Simulation summary

AlN(0001), with OH on three in four of the top Al atoms and H2O on the rest, band of the torsion of OH2 bonded to Al (mixed with the Al-O stretch of OH bonded to Al; one mode per cell), 1.0 nm² cell by PBEsol (remark: not checked against measurements; the slab has an unscreened polarization field; rough, from few k-points) => infrared intensity per cell, sum of the two in-plane polarizations 220 km/mol
dissociation of adsorbed MoCl4 into MoCl3* and Cl* on Si-terminated Mo3Si(110) bearing 7.4 CH3 per nm², lateral cell area: 1.35 nm² by harmonic transition-state theory on rev-vdW-DF2 (remark: this method missed its lab check on clean surfaces' barriers; the layer has a lower arrangement that the search missed; the layer rearranges into a higher form than its reference, and a lower one may exist; may be too fast, as any rise to the separated fragments isn't counted) => log10(k_f/s⁻¹) at 200 °C -1.5, log10(k_f/s⁻¹) at 300 °C 0.3, log10(k_f/s⁻¹) at 400 °C 1.6, log10 of the unblocked reaction probability per gas-surface encounter at 300 °C (no blocking by the layer) -13.4
C (Fd-3m), Mg on C's site next to interstitial H, charge 0, spin 1/2, about Cs symmetry, nucleus: Mg with 1 H at 1.56 Å and 10 C at 1.80 to 2.49 Å, part of the defect, 1.8 Å from the atom with the most spin by r²SCAN on HSE06 geometries (remark: the isotropic part lacks core polarization) => A_iso(²⁵Mg) 9.67 MHz, axial component b of the ²⁵Mg hyperfine tensor (A_∥ = A_iso + 2b) -6.81 MHz
alpha-quartz SiO2 (P3221), Bi on Si's site, charge 0, spin 1/2, about C1 symmetry, nucleus: O with 1 Si at 1.60 Å and 1 Bi at 2.02 Å, 3.15 Å from the atom with the most spin by HSE06 => ¹⁷O isotropic hyperfine coupling constant -55.5 MHz, A_dip(¹⁷O) (A∥ = A_iso + 2A_dip) -11.4 MHz, ¹⁷O quadrupolar coupling constant C_Q -6.11 MHz, asymmetry parameter η 0.45, net spin within the atom's Voronoi cell 0.062 electrons, spin-up minus spin-down s occupation in the atom's PAW sphere 0.007 electrons
the reaction Co(tmeda)(CH3)Cl* → Co(tmeda)Cl* + CH3* on Co(0001), tmeda: tetramethylethylenediamine by rev-vdW-DF2 (remark: this method missed its lab check; only an estimate, as no saddle converged) => intrinsic activation energy of the surface step, from the adsorbed reactant 0.50 eV
monoclinic HfO2 (P21/c), W on Hf's site next to a vacancy of Hf, net spin 2 μB at charge +2 and 1 μB at charge +1 by HISS + one-dimensional multiphonon theory with HSE06 coupling (remark: the same atoms are lower as another defect; the pair isn't bound at some charges; the host also self-traps holes; such values missed their lab check badly, and real capture can be far faster) => direct NMP hole capture cross section, 300 K, charge state +1 1.5e-17 cm²
chlorine-modified α-MoO3(010) (3.1 O/nm² of the bare surface replaced, each by 2 Cl), reaction O(surface) + Cl2(g) → 2 Cl(surface) + 1/2 O2(g), A = 1.29 nm² per surface cell by RPBE//r²SCAN+rVV10 (remark: not checked against measurements; a rebuilt layer, which a real surface needn't reach; the slab may be too thin) => mean energy change of the reaction on going from zero to this coverage 0.58 eV
hafnium (P63/mmc, hexagonal), vacancy-assisted Rh migration, substituting for Hf, as a complex with a vacant Hf site by optB86b-vdW on r²SCAN geometries (remark: the same calculation in r2SCAN missed its lab check on differences between solutes) => diffusion activation energy at the equilibrium vacancy concentration 2.94 eV, diffusion activation energy at constant vacancy concentration 0.62 eV
bare, unpassivated (110) RuAl, Ru atom (bonded to 6 C, and to 2 Ru and 2 Al of the surface) of intact adsorbed RuCp2, 1.00 nm⁻² coverage by RPBE ΔSCF on r²SCAN+rVV10 geometries (remark: its lab check passed, but had no case like this; partly dissociated, with a bond stretched by over 18%; its calibration, in a metal, may not carry over; at best metastable, as a reacted form is lower; less sure for a transition metal in a compound) => Ru 3d5/2 core-level binding energy (CLBE, Fermi-level reference, aligned to one measured peak) 279.66 eV
hydroxylated tetragonal SrTiO3(001) (SrO termination, reconstructed) with Sr-Sr bridging OH and lattice OH, after replacing 3.3 OH per nm² with F, A = 1.21 nm² per surface cell by r²SCAN+rVV10 => modification-induced vacuum level shift, measured against the potential deep inside the slab 1.16 eV
freestanding ZrO2 membrane with (101) faces and 6 cation layers, derived from the tetragonal P42/nmc polymorph, indices referred to a 3.6 × 3.6 × 5.2 Å cell, clean surfaces, 2 Ga substituting for Zr and 1 O vacancy per 45 Å² surface cell, dopants in the top cation layer by one-shot HSE06 on r²SCAN+rVV10 orbitals and geometries (remark: not checked against measurements; the k-mesh can miss a band edge) => ionization energy (IE) on the side nearer the dopant atoms 8.04 eV, far-side ionization potential (IP) 7.90 eV, depth of the conduction band minimum below the vacuum level of the face near the dopants 2.88 eV, EA (far face) 2.74 eV, theoretical bandgap energy (counting any surface states) 5.16 eV
F-43m SiGe containing 3.7×10²⁰ cm⁻³ of Pb_Ge defects (1.56% of Ge sites), long-range-ordered alloy, regularly spaced neutral dopants, constrained to the pristine r2SCAN cell, no SO coupling by HSE06 on r²SCAN geometries (remark: not checked against measurements) => electron–dopant scattering potential (rms matrix element × cell volume) for states 0.57 Å⁻¹ apart and 0.04 eV from the band edge 2 eV Å³
a-InGaZnO (In:Ga:Zn = 10:1:1), O atom (bonded to 3 In and 1 Ga; to 2 In and 1 Ga without the defect; 2.65 Å from the defect) at two interstitial H from a split H2 (charge 0; as one H on metal and a hydroxyl; the metals nearest to either H are In at 1.9 Å, In at 2.0 Å, In at 2.5 Å, In at 2.6 Å and In at 2.7 Å) by r2SCAN (remark: not checked against measurements; a learned potential made the glass; with the core hole its sign may differ) => initial-state O 1s core-level binding energy shift relative to the O average in the defect-free film -0.07 eV, initial-state contribution to the O 1s binding energy shift, referenced to the same atom with no defect present -0.09 eV
beta-silicon nitride (P63/m, hexagonal), Al atom occupying a Si lattice site adjacent to an Al atom occupying a Si lattice site (AlSi–AlSi), charge -1, spin 1/2, about Cs symmetry, nucleus: Si with 4 N at 1.69 to 1.75 Å, 4.4 Å from the atom with the most spin, mean of 2 alike by r²SCAN on HSE06 geometries (remark: the isotropic part lacks core polarization) => ²⁹Si Fermi contact term 0.99 MHz, A_dip(²⁹Si) (A∥ = A_iso + 2A_dip) -0.14 MHz
reactant complex of the gas-phase protolysis MoCp2Cl2 + CH3OH → Mo(CH3O)CpCl2 + CpH, multiplicity: singlet by ωB97X-D3(BJ) => H–C separation for the bond created by the reaction 2.93 Å, H–C Mayer BO (bond made in the reaction) 0.00
HfSiO4 (I41/amd), Ti on Hf's site, charge +1, spin 1/2, about C1 symmetry, nucleus: O with 1 Si at 1.61 Å, 1 Hf at 2.21 Å and 1 Ti at 2.23 Å, 2.5 Å from the atom with the most spin by HSE06 => ¹⁷O HFC principal value A_ii (lowest in magnitude) 3.55 MHz, ¹⁷O principal hyperfine coupling constant (middle by magnitude) 3.66 MHz, ¹⁷O A-tensor eigenvalue of largest magnitude -23.9 MHz, core contribution to the ¹⁷O Fermi contact term 7.53 MHz
uncovered (110) face of tungsten, surface W atom (bonded to 10 W, and to O and S of the adsorbate; 0.1 Å above the adsorbate-free surface's top heavy atom) beside reacted SOCl2 (split into S (on W), O (on W) and 2 × Cl (on W)), 0.88 nm⁻² coverage by RPBE ΔSCF on r²SCAN+rVV10 geometries (remark: its lab check passed, but had no case like this; other products may be lower) => W 4f7/2 core-level binding energy (CLBE, Fermi-level reference, aligned to one measured peak) 31.65 eV, W 4f7/2 binding energy shift relative to the substrate peak 0.26 eV
aqueous conversion of [Ce(C2H3O3)(H2O)7]²⁺ (dodecahedral, doublet, ligand bound by 1 carboxyl O, protonated at alcohol O) to [Ce(C2H3O3)(H2O)6]²⁺ (dodecahedral, doublet, ligand bound by 1 alcohol OH and 1 carboxyl O, protonated at coordinated alcohol O), balanced by liquid water; ligand, in any protonation state: glycolate by ωB97M-V/SMD//B3LYP-D4 with 12 explicit outer waters and a learned potential's vibrations (remark: not checked against measurements; unsure by about 10 kJ/mol) => ΔG⦵ at 25 °C 17.0 kJ mol⁻¹
the gas-phase dissociation SePhCl⁻ → SePh⁻ + Cl by ωB97M-V//ωB97X-D3(BJ) (remark: not checked against measurements) => D(0 K) 2.02 eV
amorphous In-Ga oxide (In:Ga = 3:1), Ga atom (with a share of the trapped electrons; neighbours O at 1.84, 1.90 and 1.99 Å; nearest metal In at 2.82 Å; 1.6 Å from the defect) at an O vacancy with one H 2.3 Å away (charge -1; as H on metal; the missing O was bonded to 4 In; the metals nearest to the vacant site are Ga at 1.6 Å, In at 2.2 Å, In at 2.3 Å, In at 2.6 Å and In at 3.7 Å) by HSE06 ΔSCF on r²SCAN geometries (remark: not checked against measurements; a learned potential made the glass; it may ionize in a larger cell; metals trap two of the electrons, and in HSE06 such forms are almost never as stable as charge +1; without the cell's charged background, about 0.2 eV higher per unit of positive charge) => Ga 2p XPS binding energy shift vs. the mean over Ga atoms in the defect-free film -0.56 eV
tantalum mononitride (P-6m2, hexagonal), Zn impurity, chemical-potential range limited by precipitation of the pure elements or by vacancies forming spontaneously, without other compounds as competing phases by RPBE on r²SCAN geometries (remark: the same calculation in r2SCAN missed its lab check; may not be converged with the cell's size; this route is in doubt) => equilibrium activation energy for diffusion by the N vacancy mechanism, relative to its most stable site (Ta-rich limit) 7.55 eV, equilibrium activation energy for diffusion by the N vacancy mechanism, relative to its most stable site (N-rich limit) 13.22 eV
hydrogen-passivated Si(100)-2×1 surface with a single H on every dimer atom, surface Si atom (bonded to 3 Si, and to Sb of the adsorbate; level with the adsorbate-free surface's top heavy atom) beside the adsorbed product of the step Si-H* + Sb(NMe2)3 → Si-Sb(NMe2)2* + HNMe2, 0.85 nm⁻² coverage by r²SCAN ΔSCF on r²SCAN+rVV10 geometries (remark: its lab check passed, but had no case like this; the product may have lower forms; less sure, as electrons probably drifted into a level that the hole pulls down) => Si 2p3/2 core-level binding energy (CLBE, from the surface's pre-adsorption vacuum level, aligned to one measured peak) 103.89 eV, Si 2p3/2 binding energy shift relative to the substrate peak 0.04 eV, final-state contribution to the Si 2p3/2 core-level shift relative to the substrate peak 0.02 eV
clean Si-Co-Si trilayer-terminated CoSi2(111), P atom (bonded to 3 Cl, and to Co of the surface) of intact adsorbed PCl3, 0.91 nm⁻² coverage by r²SCAN ΔSCF on r²SCAN+rVV10 geometries (remark: not checked against measurements; at best metastable, as a reacted form is lower) => work-function-corrected P 2p3/2 binding energy shift vs. P with 3 bonded Cl neighbours in PCl3 vapour (Φ of the adsorbate-free surface added) -2.29 eV, initial-state P 2p3/2 binding energy shift (vs. P bound to 3 Cl in gaseous PCl3, work function of the adsorbate-free surface added) 0.97 eV, final-state (FS) term of the P 2p3/2 CLS (ref. P bound to 3 Cl in PCl3 gas, adsorbate-free surface WF added) -3.26 eV
fluorinated monoclinic HfO2(-111), with 18.3 F per nm², reaction Hf(NH2)4* → Hf vacancy + Hf(NH2)4(g) at a top Hf atom (originally bonded to 6 F; already out on the surface, 6.3 Å from its lattice site), in a rebuilt form of the surface, 1.31 nm² cell by r²SCAN+rVV10 (remark: not checked against measurements; the surface has many rebuilt forms, and lower ones may exist; the surface is metastable, as it has a lower form) => ΔE_des of the etch product 4.25 eV